Relaxed structures from a DFT study of interstitial Mg at the threading edge (a-type) dislocation in AlN (P63mc)

They can include metastable forms and reference structures, such as a clean host or a free molecule. Learned potentials proposed many of the starting structures, and made any amorphous part.

The defect in the perfect supercell (Al336MgN336, charge -2), relaxed in r2SCAN:
673
Lattice="17.088 -18.8346 0 20.1949 18.8346 0 0 0 9.9566" pbc="T T T"
Al 15.549 -14.324 -0.001
Al 13.972 -11.646 -0.001
Al 32.573 4.548 0.013
Al 34.094 1.911 0.176
N 35.751 1.003 0.307
Mg 17.387 -16.872 0.372
N 1.587 -0.902 1.829
N 32.59 -0.904 1.811
N 17.072 15.194 1.823
N 20.212 15.192 1.831
N 15.541 -14.309 1.903
N 18.676 -14.311 1.895
N 21.766 -14.341 1.895
N 23.313 -11.652 1.893
N 10.856 -11.634 1.9
N 13.966 -11.636 1.902
N 17.1 -11.636 1.898
N 20.215 -11.635 1.898
N 9.314 -8.958 1.895
N 12.422 -8.953 1.899
N 15.536 -8.955 1.899
N 18.649 -8.954 1.897
N 21.759 -8.955 1.895
N 24.86 -8.965 1.891
N 7.769 -6.276 1.889
N 10.874 -6.27 1.894
N 13.982 -6.269 1.897
N 17.091 -6.269 1.897
N 20.199 -6.269 1.895
N 23.306 -6.272 1.891
N 26.408 -6.279 1.886
N 29.512 -6.286 1.877
N 6.222 -3.59 1.882
N 9.326 -3.584 1.889
N 12.431 -3.582 1.894
N 15.537 -3.582 1.895
N 18.643 -3.582 1.894
N 21.749 -3.583 1.892
N 24.853 -3.586 1.887
N 27.956 -3.591 1.879
N 31.06 -3.6 1.864
N 4.679 -0.899 1.875
N 7.779 -0.895 1.885
N 10.882 -0.894 1.891
N 13.986 -0.894 1.893
N 17.09 -0.894 1.893
N 20.194 -0.894 1.892
N 23.298 -0.895 1.889
N 26.4 -0.897 1.883
N 29.499 -0.899 1.872
N 3.141 1.799 1.861
N 6.239 1.8 1.885
N 9.335 1.797 1.889
N 12.435 1.796 1.891
N 15.538 1.795 1.891
N 18.642 1.795 1.891
N 21.744 1.795 1.89
N 24.844 1.795 1.888
N 27.937 1.797 1.883
N 31.013 1.809 1.856
N 7.78 4.489 1.891
N 10.881 4.485 1.89
N 13.985 4.484 1.889
N 17.089 4.483 1.889
N 20.194 4.483 1.889
N 23.297 4.483 1.889
N 26.399 4.486 1.89
N 29.495 4.493 1.897
N 32.561 4.542 1.909
N 9.327 7.177 1.89
N 12.43 7.172 1.887
N 15.536 7.17 1.885
N 18.642 7.17 1.885
N 21.748 7.17 1.886
N 24.853 7.172 1.889
N 27.955 7.18 1.894
N 10.875 9.863 1.886
N 13.979 9.855 1.881
N 17.088 9.855 1.878
N 20.196 9.855 1.879
N 23.305 9.855 1.883
N 26.408 9.864 1.889
N 15.526 12.534 1.868
N 18.642 12.539 1.868
N 21.757 12.533 1.872
N 24.861 12.547 1.881
N 23.312 15.23 1.87
N 35.726 -1.014 1.978
N 34.044 1.862 2.083
Al 35.726 0.902 2.253
N 17.183 -16.99 2.364
Al 31.06 -1.799 2.448
Al 34.122 -1.844 2.389
Al 15.529 14.333 2.45
Al 18.642 14.348 2.44
Al 20.247 16.991 2.394
Al 13.951 -15.154 2.479
Al 20.197 -15.245 2.48
Al 21.753 -12.552 2.485
Al 12.41 -12.53 2.509
Al 15.532 -12.527 2.488
Al 18.655 -12.534 2.494
Al 10.87 -9.854 2.49
Al 13.978 -9.855 2.49
Al 17.092 -9.856 2.489
Al 20.202 -9.853 2.488
Al 23.305 -9.862 2.483
Al 26.41 -9.865 2.479
Al 9.321 -7.17 2.483
Al 12.427 -7.168 2.487
Al 15.536 -7.17 2.487
Al 18.644 -7.168 2.486
Al 21.752 -7.168 2.484
Al 24.857 -7.173 2.479
Al 27.962 -7.176 2.473
Al 4.666 -4.49 2.468
Al 7.769 -4.483 2.477
Al 10.876 -4.481 2.482
Al 13.983 -4.481 2.485
Al 17.09 -4.481 2.485
Al 20.197 -4.48 2.484
Al 23.303 -4.481 2.48
Al 26.409 -4.484 2.474
Al 29.513 -4.488 2.463
Al 3.119 -1.805 2.453
Al 6.22 -1.794 2.472
Al 9.325 -1.792 2.479
Al 12.431 -1.792 2.482
Al 15.537 -1.791 2.484
Al 18.643 -1.791 2.483
Al 21.749 -1.791 2.481
Al 24.854 -1.793 2.477
Al 27.958 -1.795 2.468
Al 1.648 0.851 2.541
Al 4.679 0.9 2.466
Al 7.778 0.898 2.477
Al 10.88 0.898 2.48
Al 13.985 0.898 2.482
Al 17.09 0.898 2.482
Al 20.195 0.898 2.481
Al 23.299 0.898 2.479
Al 26.4 0.897 2.476
Al 29.494 0.9 2.467
Al 32.531 0.873 2.457
Al 6.219 3.591 2.481
Al 9.325 3.589 2.48
Al 12.431 3.588 2.48
Al 15.537 3.588 2.48
Al 18.643 3.588 2.479
Al 21.748 3.588 2.479
Al 24.854 3.588 2.479
Al 27.957 3.589 2.481
Al 31.059 3.594 2.492
Al 7.77 6.28 2.481
Al 10.876 6.278 2.479
Al 13.983 6.278 2.477
Al 17.09 6.278 2.476
Al 20.196 6.278 2.476
Al 23.303 6.278 2.478
Al 26.409 6.278 2.481
Al 29.514 6.282 2.487
Al 12.427 8.966 2.474
Al 15.535 8.967 2.471
Al 18.643 8.967 2.47
Al 21.75 8.967 2.472
Al 24.858 8.966 2.477
Al 27.963 8.97 2.483
Al 13.978 11.652 2.466
Al 17.088 11.656 2.46
Al 20.197 11.656 2.462
Al 23.307 11.651 2.469
Al 26.412 11.657 2.476
Al 21.755 14.332 2.457
Al 17.099 -15.14 2.556
N 13.979 -15.168 4.341
N 34.06 -1.877 4.25
N 31.031 -1.819 4.349
N 32.507 0.836 4.309
N 15.514 14.316 4.35
N 18.64 14.344 4.347
N 20.298 16.966 4.258
N 20.198 -15.246 4.383
N 17.087 -15.124 4.406
N 12.421 -12.541 4.407
N 15.53 -12.503 4.379
N 18.656 -12.527 4.393
N 21.756 -12.55 4.384
N 10.872 -9.856 4.389
N 23.306 -9.861 4.382
N 26.409 -9.867 4.378
N 13.977 -9.842 4.388
N 17.093 -9.844 4.388
N 20.203 -9.848 4.386
N 9.324 -7.171 4.383
N 12.428 -7.163 4.386
N 15.537 -7.162 4.386
N 18.645 -7.162 4.385
N 21.752 -7.166 4.383
N 24.854 -7.174 4.378
N 27.957 -7.181 4.372
N 4.678 -4.501 4.366
N 7.776 -4.486 4.376
N 10.879 -4.479 4.382
N 13.984 -4.477 4.384
N 17.09 -4.477 4.385
N 20.196 -4.478 4.383
N 23.3 -4.481 4.379
N 26.402 -4.488 4.373
N 29.5 -4.499 4.362
N 3.146 -1.824 4.353
N 6.233 -1.799 4.37
N 9.331 -1.793 4.378
N 12.434 -1.79 4.382
N 15.538 -1.789 4.383
N 18.642 -1.79 4.382
N 21.746 -1.791 4.38
N 24.847 -1.794 4.376
N 27.944 -1.801 4.367
N 1.681 0.824 4.388
N 35.696 0.824 4.431
N 4.699 0.895 4.366
N 7.788 0.897 4.376
N 10.885 0.898 4.38
N 13.987 0.899 4.381
N 17.09 0.899 4.381
N 20.193 0.898 4.38
N 23.295 0.897 4.379
N 26.393 0.895 4.375
N 29.481 0.893 4.368
N 6.224 3.592 4.38
N 9.328 3.589 4.38
N 12.432 3.588 4.38
N 15.537 3.587 4.379
N 18.642 3.587 4.379
N 21.747 3.587 4.379
N 24.852 3.588 4.379
N 27.956 3.588 4.381
N 31.069 3.582 4.393
N 7.773 6.281 4.381
N 10.877 6.277 4.378
N 13.983 6.276 4.377
N 17.089 6.275 4.376
N 20.195 6.275 4.376
N 23.302 6.276 4.378
N 26.408 6.277 4.381
N 29.514 6.28 4.386
N 12.425 8.962 4.374
N 15.534 8.962 4.371
N 18.642 8.962 4.37
N 21.75 8.962 4.372
N 24.859 8.963 4.377
N 27.964 8.968 4.382
N 13.971 11.643 4.365
N 17.086 11.648 4.36
N 20.197 11.648 4.361
N 23.311 11.645 4.369
N 26.416 11.653 4.376
N 21.765 14.32 4.357
Al 35.721 -1.088 4.612
Al 17.164 -17.007 4.655
Al 34.069 1.825 4.71
Al 31.062 -3.6 4.942
Al 29.505 -0.9 4.95
Al 32.598 -0.921 4.931
Al 18.642 12.556 4.944
Al 17.069 15.228 4.945
Al 23.312 15.231 4.948
Al 21.745 -14.351 4.972
Al 15.518 -14.308 4.996
Al 18.642 -14.331 5.018
Al 10.876 -11.658 4.987
Al 23.303 -11.659 4.973
Al 13.978 -11.645 4.987
Al 17.088 -11.649 4.982
Al 20.2 -11.649 4.979
Al 9.322 -8.968 4.975
Al 12.426 -8.962 4.979
Al 15.535 -8.963 4.978
Al 18.644 -8.962 4.977
Al 21.752 -8.963 4.974
Al 24.856 -8.968 4.969
Al 7.769 -6.278 4.968
Al 10.875 -6.274 4.973
Al 13.982 -6.274 4.975
Al 17.09 -6.274 4.975
Al 20.197 -6.274 4.974
Al 23.304 -6.275 4.97
Al 26.409 -6.279 4.964
Al 29.513 -6.284 4.957
Al 6.218 -3.59 4.961
Al 9.323 -3.586 4.968
Al 12.429 -3.585 4.972
Al 15.536 -3.585 4.973
Al 18.643 -3.585 4.973
Al 21.749 -3.585 4.971
Al 24.855 -3.586 4.966
Al 27.96 -3.59 4.957
Al 1.578 -0.938 4.954
Al 4.669 -0.899 4.953
Al 7.773 -0.896 4.965
Al 10.878 -0.895 4.97
Al 13.984 -0.895 4.972
Al 17.09 -0.895 4.972
Al 20.195 -0.895 4.971
Al 23.301 -0.895 4.968
Al 26.405 -0.897 4.963
Al 3.142 1.79 4.99
Al 6.229 1.795 4.965
Al 9.329 1.795 4.969
Al 12.432 1.795 4.97
Al 15.537 1.795 4.97
Al 18.642 1.795 4.97
Al 21.748 1.795 4.969
Al 24.851 1.795 4.968
Al 27.952 1.794 4.966
Al 31.047 1.783 4.977
Al 7.769 4.486 4.97
Al 10.876 4.485 4.969
Al 13.983 4.485 4.968
Al 17.09 4.485 4.968
Al 20.196 4.485 4.968
Al 23.303 4.484 4.968
Al 26.412 4.484 4.97
Al 29.525 4.48 4.977
Al 32.642 4.48 5.028
Al 9.322 7.175 4.969
Al 12.428 7.173 4.966
Al 15.536 7.174 4.964
Al 18.643 7.174 4.964
Al 21.75 7.174 4.965
Al 24.859 7.172 4.968
Al 27.967 7.172 4.973
Al 10.874 9.863 4.965
Al 13.979 9.859 4.96
Al 17.09 9.864 4.957
Al 20.196 9.864 4.958
Al 23.306 9.859 4.963
Al 26.413 9.862 4.968
Al 15.529 12.542 4.951
Al 21.755 12.544 4.955
Al 24.861 12.549 4.961
Al 20.21 15.234 4.954
N 35.708 -1.214 6.458
Al 35.683 0.668 6.459
N 17.179 -17.035 6.598
N 34.045 1.757 6.553
N 31.055 -3.603 6.842
N 1.554 -0.932 6.84
N 29.503 -0.904 6.85
N 32.614 -0.922 6.836
N 15.525 12.533 6.849
N 18.642 12.538 6.842
N 17.062 15.201 6.843
N 23.317 15.23 6.846
N 15.524 -14.288 6.856
N 18.641 -14.343 6.899
N 21.758 -14.343 6.87
N 10.876 -11.66 6.881
N 23.309 -11.654 6.872
N 13.975 -11.634 6.882
N 17.093 -11.637 6.88
N 20.205 -11.646 6.875
N 9.321 -8.967 6.873
N 12.424 -8.956 6.877
N 15.535 -8.954 6.877
N 18.648 -8.954 6.876
N 21.756 -8.959 6.873
N 24.859 -8.966 6.869
N 7.771 -6.279 6.867
N 10.875 -6.272 6.872
N 13.982 -6.269 6.875
N 17.091 -6.269 6.875
N 20.199 -6.27 6.873
N 23.305 -6.273 6.869
N 26.407 -6.279 6.864
N 29.51 -6.287 6.857
N 6.223 -3.592 6.86
N 9.326 -3.585 6.868
N 12.431 -3.583 6.872
N 15.537 -3.582 6.873
N 18.643 -3.582 6.873
N 21.749 -3.583 6.87
N 24.853 -3.586 6.865
N 27.955 -3.592 6.857
N 4.67 -0.902 6.854
N 7.777 -0.896 6.865
N 10.881 -0.895 6.869
N 13.985 -0.894 6.871
N 17.09 -0.894 6.872
N 20.195 -0.894 6.87
N 23.299 -0.895 6.868
N 26.402 -0.898 6.863
N 3.144 1.799 6.871
N 6.236 1.796 6.863
N 9.334 1.796 6.867
N 12.435 1.795 6.869
N 15.538 1.795 6.87
N 18.642 1.795 6.87
N 21.746 1.795 6.869
N 24.848 1.794 6.867
N 27.948 1.793 6.865
N 31.045 1.782 6.873
N 7.776 4.488 6.869
N 10.88 4.485 6.868
N 13.985 4.483 6.868
N 17.09 4.483 6.867
N 20.195 4.483 6.867
N 23.3 4.483 6.868
N 26.407 4.483 6.869
N 29.518 4.483 6.873
N 32.667 4.452 6.915
N 9.325 7.176 6.868
N 12.429 7.171 6.866
N 15.536 7.17 6.864
N 18.642 7.17 6.863
N 21.749 7.17 6.864
N 24.856 7.171 6.868
N 27.963 7.174 6.873
N 10.874 9.862 6.864
N 13.978 9.854 6.86
N 17.088 9.856 6.857
N 20.197 9.856 6.857
N 23.306 9.855 6.862
N 26.411 9.861 6.867
N 21.757 12.537 6.852
N 24.862 12.547 6.86
N 20.213 15.22 6.851
Al 4.665 -4.489 7.446
Al 29.512 -4.488 7.442
Al 3.102 -1.802 7.437
Al 6.215 -1.795 7.449
Al 27.962 -1.795 7.446
Al 31.07 -1.801 7.426
Al 34.209 -1.796 7.382
Al 1.527 0.892 7.392
Al 29.511 0.892 7.447
Al 32.657 0.897 7.396
Al 15.535 8.967 7.449
Al 18.643 8.968 7.448
Al 13.977 11.652 7.445
Al 17.089 11.658 7.438
Al 20.197 11.658 7.44
Al 23.307 11.654 7.448
Al 15.523 14.335 7.432
Al 18.644 14.349 7.416
Al 21.755 14.345 7.435
Al 20.138 17.081 7.407
Al 16.997 -15.31 7.469
Al 20.181 -15.246 7.463
Al 12.449 -12.591 7.467
Al 18.636 -12.559 7.468
Al 21.747 -12.556 7.462
Al 15.529 -12.549 7.47
Al 10.879 -9.871 7.465
Al 13.979 -9.86 7.47
Al 17.09 -9.859 7.468
Al 20.197 -9.861 7.464
Al 23.303 -9.864 7.46
Al 26.409 -9.866 7.457
Al 9.323 -7.175 7.46
Al 12.428 -7.171 7.465
Al 15.535 -7.171 7.465
Al 18.644 -7.17 7.465
Al 21.751 -7.17 7.461
Al 24.856 -7.174 7.457
Al 27.961 -7.177 7.452
Al 7.77 -4.485 7.455
Al 10.876 -4.482 7.461
Al 13.983 -4.481 7.463
Al 17.09 -4.481 7.463
Al 20.197 -4.481 7.462
Al 23.303 -4.482 7.458
Al 26.408 -4.484 7.452
Al 9.323 -1.793 7.457
Al 12.43 -1.792 7.461
Al 15.536 -1.791 7.462
Al 18.643 -1.791 7.461
Al 21.749 -1.791 7.459
Al 24.855 -1.793 7.455
Al 4.671 0.894 7.45
Al 7.775 0.898 7.455
Al 10.879 0.898 7.458
Al 13.984 0.898 7.46
Al 17.09 0.898 7.46
Al 20.196 0.899 7.459
Al 23.301 0.898 7.458
Al 26.406 0.897 7.454
Al 6.213 3.588 7.456
Al 9.323 3.588 7.458
Al 12.43 3.588 7.458
Al 15.537 3.588 7.458
Al 18.643 3.588 7.458
Al 21.75 3.588 7.457
Al 24.858 3.588 7.457
Al 27.972 3.586 7.457
Al 31.106 3.584 7.458
Al 7.768 6.279 7.459
Al 10.875 6.278 7.457
Al 13.983 6.278 7.455
Al 17.09 6.278 7.454
Al 20.197 6.278 7.454
Al 23.305 6.277 7.456
Al 26.414 6.276 7.459
Al 29.526 6.272 7.464
Al 12.427 8.966 7.453
Al 21.751 8.967 7.451
Al 24.86 8.965 7.455
Al 27.967 8.966 7.46
Al 26.413 11.656 7.455
Al 14.181 -15.46 7.558
Al 35.957 1.449 8.523
N 4.674 -4.496 9.346
N 29.51 -4.488 9.342
N 3.133 -1.817 9.332
N 6.231 -1.8 9.348
N 27.955 -1.797 9.346
N 31.064 -1.794 9.323
N 34.197 -1.79 9.309
N 1.651 0.873 9.286
N 4.715 0.889 9.346
N 29.499 0.893 9.344
N 32.641 0.939 9.337
N 15.534 8.964 9.349
N 18.642 8.963 9.348
N 20.197 11.649 9.34
N 23.309 11.648 9.347
N 13.976 11.651 9.344
N 17.086 11.651 9.339
N 15.523 14.338 9.328
N 18.643 14.332 9.315
N 21.765 14.33 9.331
N 20.197 17.029 9.334
N 20.225 -15.231 9.364
N 17.142 -15.098 9.382
N 12.405 -12.505 9.365
N 15.528 -12.507 9.37
N 18.672 -12.488 9.363
N 21.763 -12.543 9.363
N 23.309 -9.858 9.36
N 26.411 -9.865 9.356
N 10.867 -9.844 9.364
N 13.977 -9.839 9.369
N 17.093 -9.839 9.367
N 20.209 -9.837 9.363
N 9.322 -7.167 9.36
N 12.428 -7.161 9.364
N 15.536 -7.16 9.365
N 18.646 -7.16 9.364
N 21.754 -7.162 9.361
N 24.856 -7.172 9.357
N 27.96 -7.177 9.351
N 7.775 -4.485 9.354
N 10.879 -4.478 9.36
N 13.984 -4.476 9.363
N 17.09 -4.476 9.363
N 20.197 -4.476 9.361
N 23.302 -4.479 9.357
N 26.405 -4.485 9.352
N 9.331 -1.793 9.356
N 12.434 -1.79 9.36
N 15.538 -1.789 9.361
N 18.643 -1.789 9.361
N 21.747 -1.79 9.359
N 24.851 -1.793 9.354
N 7.791 0.897 9.354
N 10.886 0.898 9.358
N 13.987 0.899 9.359
N 17.09 0.899 9.359
N 20.194 0.898 9.359
N 23.297 0.897 9.357
N 26.399 0.896 9.353
N 6.232 3.593 9.357
N 9.331 3.59 9.357
N 12.434 3.588 9.358
N 15.537 3.588 9.357
N 18.642 3.587 9.357
N 21.746 3.587 9.357
N 24.85 3.587 9.357
N 27.95 3.588 9.357
N 31.043 3.606 9.36
N 7.776 6.283 9.359
N 10.878 6.278 9.357
N 13.983 6.276 9.355
N 17.089 6.276 9.354
N 20.195 6.275 9.354
N 23.301 6.276 9.356
N 26.405 6.278 9.359
N 29.506 6.287 9.365
N 12.427 8.965 9.352
N 21.75 8.963 9.35
N 24.857 8.964 9.355
N 27.961 8.972 9.36
N 26.415 11.655 9.354
N 13.917 -15.15 9.499
Al 18.677 -14.281 9.94
Al 24.859 -8.966 9.948
Al 7.768 -6.276 9.946
Al 23.306 -6.272 9.948
Al 26.411 -6.277 9.943
Al 29.517 -6.278 9.935
Al 6.217 -3.589 9.938
Al 9.322 -3.586 9.946
Al 21.75 -3.584 9.949
Al 24.857 -3.585 9.944
Al 27.964 -3.587 9.936
Al 31.073 -3.583 9.921
Al 1.567 -0.882 9.879
Al 4.667 -0.901 9.929
Al 7.772 -0.896 9.942
Al 10.878 -0.895 9.947
Al 13.984 -0.895 9.95
Al 20.196 -0.895 9.949
Al 23.303 -0.895 9.946
Al 26.41 -0.896 9.94
Al 29.52 -0.896 9.928
Al 32.64 -0.876 9.876
Al 35.749 -0.843 9.925
Al 3.149 1.784 9.9
Al 6.236 1.797 9.943
Al 9.331 1.796 9.947
Al 12.433 1.795 9.948
Al 15.537 1.795 9.949
Al 18.643 1.795 9.948
Al 21.748 1.795 9.947
Al 24.854 1.794 9.945
Al 27.959 1.795 9.941
Al 31.058 1.809 9.916
Al 7.774 4.487 9.947
Al 10.878 4.486 9.947
Al 13.984 4.485 9.946
Al 17.09 4.485 9.946
Al 20.196 4.485 9.946
Al 23.302 4.484 9.946
Al 26.407 4.484 9.947
Al 9.324 7.177 9.947
Al 12.429 7.175 9.944
Al 15.536 7.175 9.942
Al 18.643 7.175 9.942
Al 21.75 7.174 9.943
Al 24.857 7.173 9.946
Al 10.876 9.866 9.943
Al 13.981 9.864 9.938
Al 17.089 9.865 9.935
Al 20.196 9.865 9.936
Al 23.305 9.862 9.94
Al 26.41 9.865 9.946
Al 15.534 12.555 9.926
Al 18.643 12.556 9.924
Al 21.753 12.551 9.929
Al 24.858 12.552 9.938
Al 17.094 15.246 9.887
Al 20.2 15.238 9.895
Al 23.306 15.239 9.926
Al 21.761 -14.344 9.951
Al 23.308 -11.655 9.95
Al 10.864 -11.638 9.955
Al 17.091 -11.646 9.951
Al 20.213 -11.631 9.954
Al 9.318 -8.961 9.951
Al 12.425 -8.959 9.955
Al 15.535 -8.961 9.955
Al 18.646 -8.959 9.953
Al 21.757 -8.956 9.952
Al 10.874 -6.273 9.951
Al 13.982 -6.273 9.953
Al 17.09 -6.273 9.953
Al 20.198 -6.272 9.951
Al 12.429 -3.584 9.95
Al 15.536 -3.584 9.952
Al 18.643 -3.584 9.951
Al 17.09 -0.895 9.95
Al 29.506 4.489 9.952
Al 27.961 7.177 9.951
